Simulation summary

AlN [No. 186], ordered alloy formed by replacing 1 out of every 8 N atoms with C, wurtzite structure, neutral Al8N7C cell of symmetry Cm by r²SCAN → average lattice constant a (per host unit cell) 3.128 angstrom, mean cell parameter c, normalised to the host cell 4.989 angstrom, average cell angle ⟨α⟩ in the parent-cell basis 91.19 degrees, mean cell angle β (of the host's cell) 88.81 degrees, mean cell angle γ (of the host's cell) 119.43 degrees, C magnetic moment 0.37 Bohr magnetons